Calculated properties

We ran DFT-PBE on the neutral Fe vacancy (V_Fe) in cubic Al3 Co4 Fe1 [Im3̄m, no. 229] (supercell of 32 atoms) (remark: doubtful: the average over energy may be far from the value at the Fermi level itself, and can even change the other way) and found that its N(E) within ~0.4 eV of EF is 0.590 states/eV per atom and its spin polarization near the Fermi level is 9.59 %.
When the rhombohedral S1 Se1 Zn2 (112̄0) surface [R3m, no. 160] (4.0 Å thin film) is calculated with DFT-PBE, the surface energy σ is 0.3 J m⁻².
We ran r2SCAN+D3(BJ) on hexagonal S4 Ta1 W1 [P6̄m2, no. 187] and found that its N(E) within ~0.4 eV of EF is 0.331 states/eV per atom.
We ran DFT-PBEsol on the (100) surface plane of tetragonal tin antimonide (SnSb) [I4̄m2, no. 119] (11.9 Å thin film) and found that its theoretical band gap is 0.0 eV. When bulk SnSb (phase not stated) is measured, the band gap is 0 eV (a metal, no gap).
We ran PET-OMAD-S (machine-learned potential) on MgSn2Br6 [P-31m] and found that its bulk elastic modulus is 32 GPa.
When the tetragonal As1 O1 Y1 Zn1 (100) surface [P4/nmm, no. 129] (4.0 Å thin film) is calculated with DFT-PBE, the surface energy σ is 0.7 J m⁻².
When the orthorhombic Pd1 S1 Se1 (100) surface [Pca2₁, no. 29] (8.8 Å thin film) is calculated with WC, the ionisation energy is 5.2 eV.
We ran DFT-PBE on tetragonal Hg1 Mg1 Se2 [P4̄m2, no. 115] and found that its cell parameter a is 4.359 angstrom and its c is 6.053 angstrom.